DFT results

At the LAK on r2SCAN geometries level, F-43m InP with [Be_In] = 1.2×10²¹ cm⁻³ (6.25% of In sites) (periodic impurity array (q = 0), undoped r2SCAN+rVV10 latt. params., w/o SOC) (remark: the same calculation in HSE06 missed its lab check) shows a calculated Eg(charged) − Eg(neutral) for the undoped host with as many holes in jellium of 0.018 eV, an optical bandgap increase of the undoped host with as many holes in a homogeneous neutralizing background of 0.477 eV, a hole effective mass from the plasma frequency (undoped host in jellium, same p) of 0.581 m_0 and an unscreened ħω_p (undoped host, same hole concentration in jellium) of 1.71 eV.
At the LAK on r2SCAN geometries level, F-43m GaAs with [Sn_Ga] = 1.4×10²¹ cm⁻³ (6.25% of Ga sites) (periodic charge-neutral doping, pristine r2SCAN lattice constants, SOC not included) (remark: the same calculation in HSE06 missed its lab check) shows a calculated host band gap change from the same number of free electrons alone (jellium countercharge, no dopant atoms) of -0.011 eV.
According to r²SCAN, ZnO (P63mc) with Lu on 6.25% of the Zn sites (2.6×10²¹ cm⁻³) (periodic array of neutral dopants, at the undoped r2SCAN lattice, no spin-orbit coupling) (remark: the same calculation in HSE06 missed its lab check) has a calculated host band gap change from the same number of free electrons alone (jellium countercharge, no dopant atoms) of -0.057 eV, a blue shift of the absorption edge of the undoped host at the same electron concentration in jellium of 1.958 eV, an electron effective mass from the plasma frequency (undoped host in jellium, same n) of 0.583 m_0 and a bare plasma energy of the jellium-doped host at the same electron density of 2.50 eV.
According to TASK on r2SCAN geometries, InAs (F-43m) with Sn on 3.12% of the In sites (5.6×10²⁰ cm⁻³) (periodic array of neutral dopants, at the undoped r2SCAN+rVV10 lattice, no spin-orbit coupling) (remark: the same calculation in HSE06 missed its lab check) has a calculated host band gap change from the same number of free electrons alone (jellium countercharge, no dopant atoms) of -0.019 eV.
At the TASK on r2SCAN geometries level, phosphorus-doped SnO2 (space group P42/mnm) with 6.25% of the tin substituted (1.7×10²¹ dopant atoms/cm³) (periodic charge-neutral doping, pristine r2SCAN lattice constants, SOC not included) (remark: the same calculation in HSE06 missed its lab check) shows a calculated host band gap change from the same number of free electrons alone (jellium countercharge, no dopant atoms) of -0.030 eV, a blue shift of the absorption edge of the undoped host at the same electron concentration in jellium of 1.717 eV, an electron effective mass from the plasma frequency (undoped host in jellium, same n) of 0.456 m_0 and a bare plasma energy of the jellium-doped host at the same electron density of 2.28 eV.
At the LAK on r2SCAN+rVV10 geometries level, 2H-WSe2 (P63/mmc) with As on 1% of the Se sites (3.2×10²⁰ cm⁻³) (bulk layered crystal, periodic array of neutral dopants, at the undoped r2SCAN+rVV10 lattice, no spin-orbit coupling) (remark: the same calculation in HSE06 missed its lab check) shows a calculated Eg(charged) − Eg(neutral) for the undoped host with as many holes in jellium of 0.001 eV.
At the LAK on r2SCAN geometries level, InGaZnO4:F (R3m, 6.25% substitution on the O site, [F] = 3.1×10²¹ cm⁻³) (crystal with Ga and Zn in separate layers, periodic array of neutral dopants, site beside 1 Ga and 3 Zn, at the undoped r2SCAN lattice, site symmetry 3m, no spin-orbit coupling) (remark: the same calculation in HSE06 missed its lab check; another form is close in energy, and other methods may prefer it) shows a calculated host band gap change from the same number of free electrons alone (jellium countercharge, no dopant atoms) of 0.034 eV, a blue shift of the absorption edge of the undoped host at the same electron concentration in jellium of 2.003 eV, an electron effective mass from the plasma frequency (undoped host in jellium, same n) of 0.644 m_0 and a bare plasma energy of the jellium-doped host at the same electron density of 2.56 eV.
According to TASK on r2SCAN geometries, Zn-site-doped InGaZnO4 (R3m, Si/(Si + Zn) = 6.25 at.%, N_Si = 7.7×10²⁰ cm⁻³) (non-SOC calculation, crystal with distinct Ga and Zn layers, ordered array of charge-neutral dopants, local symmetry Cs, undoped lattice constants from r2SCAN) (remark: the same calculation in HSE06 missed its lab check) has a calculated host band gap change from the same number of free electrons alone (jellium countercharge, no dopant atoms) of -0.039 eV, a blue shift of the absorption edge of the undoped host at the same electron concentration in jellium of 1.337 eV, an electron effective mass from the plasma frequency (undoped host in jellium, same n) of 0.503 m_0 and a bare plasma energy of the jellium-doped host at the same electron density of 2.05 eV.